underdense amorphous InGaZnO₄ of density 5.53 g/cm³, O atom (bonded to 1 In and 3 Zn; 3.90 Å from the defect) at an O vacancy (charge 0; the missing O was bonded to 1 Ga and 3 Zn; nearest metals Zn at 1.7 Å, Ga at 1.8 Å, Zn at 2.2 Å, Zn at 3.3 Å and Zn at 3.5 Å) / LAK on r2SCAN geometries (remark: such values missed their lab check; a learned potential made the glass; the sign means little, as η is near 1) / ¹⁷O C_Q -3.18 MHz
CHCHCHC on the Al-terminated (001) surface of θ-phase CuAl₂ / rev-vdW-DF2 / d(C_ads–Al_surf), shortest 1.97 Å / d(C_ads–Cu_surf), shortest 2.03 Å / maximum C-C bond length within the adsorbate 1.47 Å / C-H bond length of the adsorbed species 1.10 Å
HZO (HfZrO₄) (space group Pc), Mg-for-Hf substitution, polar orthorhombic phase, Hf and Zr in alternate (001) planes, charge -1, spin 1/2, about C1 symmetry, nucleus: Hf with 7 O at 2.03 to 2.26 Å, 2.26 Å from the atom with the most spin / r2SCAN on HSE06 geometries (remark: the isotropic part lacks core polarization) / isotropic component of the ¹⁷⁷Hf hyperfine tensor -15.5 MHz / b(¹⁷⁷Hf) in A∥ = a + 2b -0.60 MHz
gas-phase reaction e + WCl(NH₂) → NH₂⁺ + WCl + 2e / B2GP-PLYP-D3(BJ)//ωB97X-D3(BJ) (remark: not checked against measurements; a ground state's spin is unsure) / thermochemical threshold E_th(0 K) 15.34 eV